First-principles data

| formula | system | theory | remark | result |
|---|---|---|---|---|
| hexagonal GaN | point defect B_N | HSE06 | - | E_ZPL (hole capture, initial charge -1) 1.74 eV; reorganization energy for hole capture by the q = -1 defect 0.55 eV; mean energy of the phonons coupled to hole capture by a centre of charge -1 56 meV; lower bound on the Huang–Rhys factor S for hole capture in charge state -1 9.9; classical barrier ΔE_b for non-radiative hole capture in the -1 charge state 0.64 eV; luminescence band maximum for radiative capture of a hole by the defect with charge -1 1.18 eV |
| electron-impact polar dissociation of ReI gas to I⁻ + Re⁺ | - | PBE0-D3(BJ)//ωB97X-D3(BJ) | not checked against measurements; a ground state's spin is unsure | E_th (thermochemical, 0 K) 6.84 eV |